Compound	System	Functional	E_kin,⊥ of the Mo atom at 119.91 fs [eV]	E_kin,⊥ of the Mo atom at 149.33 fs [eV]	E_kin,⊥ of the Mo atom at 188.56 fs [eV]
molybdenum (100) (clean starting surface, added fluorine coverage 10.1 nm⁻²)	recoil ejection of Mo from the surface, 0 K, 0.79 nm² cell, one trajectory: Mo kicked outward along the normal with 9.609 eV, 9 Mo-Mo and 2 Mo-F bonds to the surface, 1.43 Å below the topmost atom	r²SCAN molecular dynamics	1.99	1.04	0.68